compound & method & result \\
\hline
Ge-site As impurity in the a-Ti₀.₆₂(Si,Ge)0.38 contact layer on Si₀.₅Ge₀.₅ (sample 1, site 7, coordination shell: 8 Ti, 1 Si) & HSE06 + SOC & energy change on segregation from the bulk -1.49 eV; Φ_Bn shift 0.01 eV \\
Mo Σ9(114) grain boundary (structure 2) & DFT-r2SCAN & grain boundary excess energy 2.395 J/m^2; excess volume per unit area 0.0594 angstrom \\
atomic oxygen on the Ru(0001) surface following a 3 L O₂ exposure at 350 K & kinetic Monte Carlo on BEEF-vdW (VASP) & oxygen surface coverage 0.46 ML \\
Ge-site C impurity in the a-Ti₀.₅₀(Si,Ge)0.50 contact layer on Si₀.₅Ge₀.₅ (sample 10, site 11, coordination shell: 6 Ti, 2 Si) & HSE06 (VASP, unrelaxed, k points: 2) & energy change on segregation from the bulk -0.1 eV; Φ_Bn shift 0.000 eV \\
Σ = 5 (210) molybdenum grain boundary with sulfur segregated to the tight substitutional site & PET-MAD (a learned potential, grain ang: 10.5) & segregation energy per defect -2.05 eV; grain boundary excess energy 0.47 J/m^2; excess volume per unit area 0.873 angstrom \\
W Σ9(114) GB (model 2) with one interstitial Cl atom at position 2 and one substitutional Cl atom at the large-volume site & DFT-r2SCAN & segregation energy per defect -2.87 eV; grain boundary excess energy 0.9 J/m^2; excess volume per unit area 1.02 angstrom; specific resistance 1.650 fΩ m² \\
N jump between two O neighbors of Si⁴⁺ in amorphous SiO₂ (structure A, around site 80, Si-O-Si = 138° and 171°) & HSE06 (VASP, on a learned potential's structure) & reaction energy ΔE for the diffusion step -0.380 eV \\
Mo Σ7(123) GB + O_i (site 1) + C_i (site 3) & LDA (CP2K, on a learned potential's structure, f shell: True) & specific resistance 1.514 fΩ m² \\
oxygen on a monolayer of Rh on Pt(111), after 30 L of O2 at 400 K & kinetic Monte Carlo on the mean of r²SCAN and BEEF-vdW & oxygen surface coverage 0.51 ML \\
Ge migrating via a Si⁴⁺-O-Si⁴⁺ linkage (across linkage 28, Si-O-Si 136°) in an amorphous SiO₂ network with one oxygen atom missing & HSE06 (VASP, on a learned potential's structure) & energy of formation relative to the atom in the silicon crystal 4.68 eV \\
a Σ11(113) grain boundary in Co with C in hole 1, in a 2-fold cell & DFT-r2SCAN & segregation energy per defect -0.9 eV; grain boundary excess energy -0.15 J/m^2; excess volume per unit area 0.161 angstrom \\
F diffusion via the O–Si⁴⁺–O path in amorphous SiO₂ (q = -1, model E, site 33, ∠Si–O–Si = 121°, 164°) & HSE06 (VASP, on relaxed structures, cutoff ev: 600, fock grid: Normal, force limit: 0.02, mesh: 1) & migration barrier E_m 2.36 eV \\
O migration via O-Si⁴⁺-O in amorphous SiO₂ (model C, site 60, Si-O-Si bond angles 131° and 129°) & HSE06 (CP2K, on a learned potential's structure) & migration barrier E_m 2.77 eV \\
C migration along the Si⁰-Si³⁺-O path at the Si(110)/SiO₂ interface (model H, entry 38, Si-Si bond length 2.33 Å, Si-O-Si angle 137°) & HSE06 (VASP, on relaxed structures, arrangements: 8, force limit: 0.02) & reaction energy ΔE for the diffusion step 3.16 eV \\
Se substituting for Si on the film side of the interface between Si and amorphous Ti₀.₅₀Si₀.₅₀ (sample 8, site 13, coordinated by 6 Ti and 1 Si) & DFT-r2SCAN & dopant-induced volume change ΔV 3.34 Å^3; residual energy (dopant removed) 0.00036 eV; absolute value of the volume change that persists after the dopant is removed 0.029 Å^3 \\
O/Tc(0001) system at an applied strain of -0.4% & the mean of r²SCAN and BEEF-vdW & O adsorption energy at 1/4 ML coverage -3.58 eV; ΔΦ at 1/4 ML 0.35 eV; energy change on swapping the surface and subsurface layers under oxygen 0.00 eV atom⁻¹ \\
the insertion of Al(SiH3) into H3Si-Br & MP2 (Psi4) & complex binding energy 20.16 kJ/mol \\
Sn in a void of the film (site 1, with 7 Si as neighbours) at a contact of amorphous Mo0.33Si0.67 on Si, sample 3 & DFT-r2SCAN & dopant-induced volume change ΔV 9.77 Å^3; residual energy (dopant removed) 0.00047 eV; absolute value of the volume change that persists after the dopant is removed 0.16 Å^3 \\
Al_Ge substitutional defect with 3 Ti, 2 Ge and 1 Si nearest neighbors at site 4 in plane 1 of Si₀.₅Ge₀.₅/a-Ti₀.₅₀(Si,Ge)0.50 interface sample 9 & HSE06 + SOC & energy change on segregation from the bulk -0.71 eV; Φ_Bn shift 0.185 eV \\
W Σ11(332) GB + B_i (site 2) + N_i (site 3) + Si_W (loose site) & r²SCAN (CP2K, on a learned potential's structure, f shell: True, mesh ang: 28, transmission mesh ang: 130) & specific resistance 2.037 fΩ m² \\
monolayer Rh/Ag(111) surface with adsorbed oxygen & the mean of r²SCAN and BEEF-vdW & O adsorption energy at 1/4 ML coverage -2.98 eV; E_ads(O) from 1/4 to 1/2 ML -2.28 eV; energy change on swapping the surface and subsurface layers under oxygen 0.82 eV atom⁻¹ \\
oxygen on Sc(0001) at +3% strain & RPA (GPAW) & O adsorption energy at 1/4 ML coverage -6.70 eV; E_ads(O) from 1/4 to 1/2 ML -6.69 eV \\
a (10-12) grain boundary in Ru with O for its roomy atom & r²SCAN (CP2K, on a learned potential's structure, mesh ang: 28, transmission mesh ang: 130) & specific resistance 0.622 fΩ m² \\
C substituting for Si on the film side of the interface between Si and amorphous Ti₀.₅₀Si₀.₅₀ (sample 7, site 11, coordinated by 7 Ti and 2 Si) & r²SCAN (VASP, relaxed) & energy change on segregation from the bulk -0.53 eV; Φ_Bn shift 0.05 eV; dopant-induced volume change ΔV -1.08 Å^3 \\